Simulation summary

HSE06 ΔSCF on r²SCAN+rVV10 geometries gives a surface Hf atom (bonded to 4 O and 4 F; 2.4 Å below the adsorbate-free surface's top heavy atom) beside reacted AlMe3 (split into CH3Al (on F) and C2H6 (with no bond to the surface)) on fluorinated (-111) face of monoclinic-phase HfO2 carrying 18.3 fluorine atoms per square nanometer (surface coverage 0.76 nm⁻²) (remark: its lab check passed, but had no case like this; the surface is metastable, as it has a lower form; its calibration, in a metal, may not carry over; other products may be lower; less sure, as electrons probably drifted into a level that the hole pulls down; less sure for a transition metal in a compound) an E_B(Hf 4f7/2) (adsorbate-free surface E_vac = 0, calibrated to one experimental line) of 22.88 eV.